Computed values

crystal; case; theory; remark; result
hydroxylated (0001) surface of hexagonal La2O3 with 10.0 OH groups per nm²; adsorbed product of the step O-H* + O-AlEt2* → (O)2AlEt* + C2H6 (earlier: AlEt3 monomer binds at O-H and loses Et as C2H6), at a coverage of 0.83/nm²; r2SCAN on r2SCAN+rVV10 geometries; "one of several forms of this termination; the surface is metastable, as it has a lower form; the product may have lower forms"; adsorbate-induced vacuum level shift relative to the adsorbate-free surface 0.64 eV
bare α-quartz SiO2(0001) closed by siloxane bridges; "etch step (*O)3SiF + H2O(g) → (*O)2SiF(OH) + *OH (H2O breaking the Si-O back bond; once the site has reacted with 1 HF), 1.44 nm² surface cell"; transition-state theory on r2SCAN+rVV10; this method missed its lab check on barriers; "common logarithm of the rate in s⁻¹ per empty site for crossing the barrier from the gas at 1 Torr and 25 °C -14.2; common logarithm of the rate in s⁻¹ per empty site for crossing the barrier from the gas at 1 Torr and 250 °C -7.2; common logarithm of the rate in s⁻¹ per empty site for crossing the barrier from the gas at 1 Torr and 600 °C -3.4; log₁₀[k(25 °C)/s⁻¹] for reaction from the adsorbed complex -9.3; log₁₀[k(250 °C)/s⁻¹] for reaction from the adsorbed complex -0.6; log₁₀[k(600 °C)/s⁻¹] for reaction from the adsorbed complex 4.0"